Simulation summary

| Crystal | Symmetry | Theory | Bulk modulus K [GPa] |
|---|---|---|---|
| tetragonal MnFeGe₄ | P4/nbm | r²SCAN | 77 |